First-principles data

| compound | space group | case | theory | remark | result |
|---|---|---|---|---|---|
| PuOsB4 | Cmmm | Co substituting for Os, 1 in 4 | LDA | not the ground state | DOS within ~0.4 eV of EF 0.931 states/eV per atom; electron spin polarization in an energy window around EF 65.94 %; total spin magnetic moment of the cell 17.46 μ_B; maximum spin magnetic moment on a single atom 4.041 μ_B |
| Sc4HfTiNb2Ge4 | I-42m | - | r²SCAN | - | DOS within ~0.4 eV of EF 0.666 states/eV per atom; mixing energy relative to Sc2TiNbGe2 and Sc2HfNbGe2 in the P-4m2 structure 4.846 meV per atom |
| Al7 Cu1 | Cm | - | r²SCAN+SOC | - | DOS within ~0.4 eV of EF 0.333 states/eV per atom |
| LaYAl2 | P4/mmm | Pb substituting for Al, 1 in 16 | HSE12 | - | DOS within ~0.4 eV of EF 0.333 states/eV per atom |
| Ba1 Mn3 O6 | C2/m | - | HSE12s | not the ground state | DOS within ~0.4 eV of EF 0.033 states/eV per atom; electron spin polarization in an energy window around EF 99.61 %; maximum spin magnetic moment on a single atom 3.502 μ_B |
| As1 Ga2 In4 N5 | P1 | - | r²SCAN | - | DOS within ~0.4 eV of EF 0.072 states/eV per atom |
| Cu4 Ga3 La2 Sn1 | C222 | substitutional gold impurity at the gallium site (Au_Ga) (5-fold site), 1 out of 9 | HISS | - | DOS within ~0.4 eV of EF 0.394 states/eV per atom |
| C1 O1 Ti2 | I4_1/amd | substitutional phosphorus impurity at the carbon site (P_C), 1 out of 8 | OFR2 | - | DOS within ~0.4 eV of EF 0.410 states/eV per atom |
| Cr3 Fe2 Mg1 O8 | R3m | neutral iron vacancy (V_Fe) (6-fold site), calculated in a cell of 28 atoms | r²SCAN | - | DOS within ~0.4 eV of EF 0.163 states/eV per atom; electron spin polarization in an energy window around EF 99.06 %; total spin magnetic moment of the cell 12 μ_B; maximum spin magnetic moment on a single atom 3.994 μ_B |
| As1 Au1 Pd5 | P4/mmm | substitutional platinum impurity at the palladium site (Pt_Pd) (11-fold site), 1 out of 20 | HSE | - | DOS within ~0.4 eV of EF 0.350 states/eV per atom |
| Ag3 Al4 Au1 Sr2 | C222 | substitutional indium impurity at the aluminum site (In_Al) (site 2 of 3), 1 out of 12 | GGA-PBEsol | - | DOS within ~0.4 eV of EF 0.479 states/eV per atom |
| KOsOCl4 | P-1 | - | OFR2 | - | DOS within ~0.4 eV of EF 0.523 states/eV per atom; electron spin polarization in an energy window around EF -32.47 %; maximum spin magnetic moment on a single atom 0.593 μ_B |
| Br2 I1 Ti1 | Cmcm | - | v2-sregTM | - | DOS within ~0.4 eV of EF 1.000 states/eV per atom; maximum spin magnetic moment on a single atom 0.112 μ_B |
| Cu1 Ni4 Pt5 | P4/mmm | - | r²SCAN | - | DOS within ~0.4 eV of EF 0.969 states/eV per atom; electron spin polarization in an energy window around EF -51.43 %; maximum spin magnetic moment on a single atom 0.948 μ_B |
| Ti2TaRu4Al | R3m | - | r²SCAN | - | DOS within ~0.4 eV of EF 0.128 states/eV per atom |
| Co1 Cr2 Ni5 | I4/mmm | - | GGA-PBEsol | doubtful | DOS within ~0.4 eV of EF 1.212 states/eV per atom; electron spin polarization in an energy window around EF 64.04 %; VRH shear modulus G 120.6 GPa; Hill Young's modulus EH 307.5 GPa; maximum spin magnetic moment on a single atom 1.896 μ_B; mixing energy relative to CrNi3 and CrCo3 in the Pm-3m structure 10.68 meV per atom |